First-principles data

r2SCAN + transition-state theory with a kT/h prefactor run on Ga DB backed by three N atoms near the interface of Si3N4 with the polar faces of GaN, 0.6 Å into the GaN from interface 1, the Ga face, (0001), of GaN against Si3N4, total charge 0, reaction: Ga-H + H′2 → Ga-H′ + HH′ (remark: one path at one site in one model; the H2 is bound to the site; not checked against measurements) finished: log10(k_forward [s⁻¹]), ZPE included, at 125 °C = 3.5, log10(k_forward [s⁻¹]), ZPE included, at 400 °C = 7.6
HISS + transition-state theory with a kT/h prefactor run on C3≡Si• dangling bond near the SiO2/4H-SiC polar-face interfaces, model 3, 0.6 Å into the 4H-SiC from interface 1, the Si face, (0001), of 4H-SiC against SiO2, total charge +1, reaction: Si-H + H on an anion → bare Si + H2 (remark: one path at one site in one model; the reactants have a lower arrangement; the same calculation in HSE06 missed its lab check) finished: log10(k_forward [s⁻¹]), ZPE included, at 125 °C = 3.3, log10(k_forward [s⁻¹]), ZPE included, at 400 °C = 7.4